DFT results

Calculations on helium diffusing interstitially in TiN (Fm$\bar{3}$m) (rate-limiting transition state for 3D diffusion, He with 2 Ti and 2 N neighbors) with DFT-r2SCAN yield a nearest He–Ti separation of 1.76 Å, a nearest He–N separation of 1.80 Å, a He offset from the nearest ideal N position of 1.50 Å and a site-to-site distance d for the He jump of 2.12 Å.